Simulation summary

At the ωB97M-V without VV10//ωB97X-D3(BJ) level, gaseous Fe(CO)4(PMe3) (name: tetracarbonyl(trimethylphosphine)iron) (remark: not checked against measurements) shows a static electronic polarizability (α$_{xx}$ + α$_{yy}$ + α$_{zz}$)/3 of 22.2 Å3.